Calculated properties

We ran HSE06 on tetragonal NaB₃ (P4/mbm, tetragonal) and found that its mean atomic volume is 9.9 Å³ per atom.
We ran r2SCAN on tetragonal LaIrGe₃ (I4mm, tetragonal) and found that its mean atomic volume is 20.0 Å³ per atom.
When tetragonal Cu₂MgGeSe₄ (I4̄, tetragonal) is calculated with r2SCAN, the mean atomic volume is 22.6 Å³ per atom.
When monoclinic NaIn(SeO₄)₂ (C2/m, monoclinic) is calculated with r²SCAN+rVV10, the mean atomic volume is 13.7 Å³ per atom.